Calculated properties

- Mo4Pd7Pt (C2, No. 5): EAM (force field) transverse wave speed cT in a polycrystalline solid 1.461 km s⁻¹, elastic Debye temperature θD 197.0 K
- GeLaPPd (P4/nmm, No. 129), (100) face, t_film = 10.4 Å: r2SCAN meta-GGA electronic DOS in a window of about ±0.2 eV centered on the Fermi energy 0.568 states/eV per atom
- La2Fe2P2N (C2/m), (110) surface, 3.5 Å film: r2SCAN+rVV10 electron work function 2.60 eV
- CoCu3 (C2/m), (010) surface, 6.1 Å film: WC net spin moment 0.41 Bohr magnetons per atom
- B4MoNbTa2 (Amm2, No. 38), neutral V(B) (site 2 of 3), 24-atom supercell, elemental reference states: HSE06 hybrid DFT (remark: doubtful: it includes the strain energy of another functional's geometry) formation enthalpy 1.98 eV
- CSi2 (I41/amd, No. 141), Ge(C), 1 out of 10: SevenNet-l3i5 (machine-learned potential) (remark: doubtful: it relaxed to a cell whose proportions differ from the given one's by over 8%) energy of substitution 1.22 eV
- HfNb2O8Ta (Pmmm, No. 47): TPSS (remark: doubtful: it includes the strain energy of another functional's geometry) mixing energy relative to Nb3HfO8 and Ta3HfO8 in the Pmmm structure -1.871 meV per atom
- CuFeO3SSr2 (P4/nmm, No. 129): PBEsol+DMFT largest screened d-shell local moment in the paramagnetic phase 4.647 μB, maximum equal-time d-shell moment 4.679 μB
- Mo2Se3Te3W (Cm, No. 8), nanosheet, 2 monolayers: r2SCAN+rVV10 (remark: doubtful) electron effective mass 0.51 m_e
- FK2N2 (P-1, No. 2), Si(N), 1 out of 14: HSE06 hybrid DFT (remark: doubtful: the cell isn't fully relaxed) electronic DOS in a window of about ±0.4 eV centered on the Fermi energy 0.249 states/eV per atom
- H6HfK2 (P-62m, No. 189), Na(K), 1 out of 12: HSE06 hybrid DFT energy of substitution 0.23 eV
- AsRhS (P213, No. 198), (001) face, t_film = 11.5 Å: HSE06 hybrid DFT surface energy 1.24 J m-2